1. Pb5STe4 (C2/m), neutral Pb vacancy (site 2 of 3), 30-atom cell, from the pure elements: DFT-LDA (remark: doubtful: it includes the strain energy of another functional's geometry) formation energy E_f 2.20 eV
2. (010) monoclinic InCu2Se2S surface (Cc, no. 9), 11.7 Å film: HSE06 hybrid DFT (remark: doubtful: it includes the strain energy of another functional's geometry) specific surface energy 0.44 J m-2
3. trigonal PbZr2SrBa2O9 (P-3m1, no. 164): HSE06 hybrid DFT (remark: doubtful: the cell and its end members may not have kept one structure) mixing energy relative to Ba3Zr2PbO9 and Sr3Zr2PbO9 in the P-3m1 structure 0.086 meV/atom
4. Y3PSe2, thin film exposing the (10-10) face, about 14 Å thick ({211} on the underlying cubic axes), with In for the outermost Y: HISS average DOS within approximately ±0.2 eV of the Fermi level 0.175 states/eV per atom
5. triclinic SnTaTiTe6 (P1, no. 1): r2SCAN+rVV10 average DOS within approximately ±0.4 eV of the Fermi level 0.434 states/eV per atom
6. monoclinic ordered Mg0.5Zn0.5S0.875Se0.125 (Pm, no. 6), Vac_Zn^{0} defect (site 4 of 4), 32-atom cell: SCAN+rVV10 theoretical largest gap near EF 1.737 eV, theoretical highest occupied to lowest unoccupied eigenvalue gap 0.556 eV
7. HfZrPd2Cu2In2 (P-4m2): PET-MAD-S 1.6 (machine-learned potential) mixing energy relative to ZrPdCuIn and HfPdCuIn in the F-43m structure -1.465 meV/atom
8. monoclinic Ag2Pd7Ca3 (C2/m, no. 12), Pd_Ca^{0} defect (16-fold site), 36-atom cell: r2SCAN meta-GGA average DOS within approximately ±0.4 eV of the Fermi level 0.488 states/eV per atom
9. trigonal GaHgTeI (P3m1, no. 156), 2D sheet, 3 layers: rVV10 cleaving energy 0.38 J m-2
10. (10-11) rhombohedral Ru7Nb6 surface (R-3m, no. 166), 13.1 Å film: r2SCAN+SOC theoretical band gap Eg 0.00 eV
11. Ca2Pt4Ga3Al (P-4m2), neutral Ca interstitial, 30-atom cell, from the pure elements: HSE06 hybrid DFT (remark: doubtful: it includes the strain energy of another functional's geometry) formation energy E_f 3.30 eV
12. orthorhombic CuC2N3 (Cmcm, no. 63), Ir_Cu defect, 16.7% Ir: r2SCAN+D3(BJ) unit cell dimension a 3.349 Å, cell parameter along the b axis 5.719 Å, c-axis length 15.98 Å, average distance from the impurity site to the 2 nearest atoms 1.908 Å, ΔV/V (per-atom volumes) -0.803 %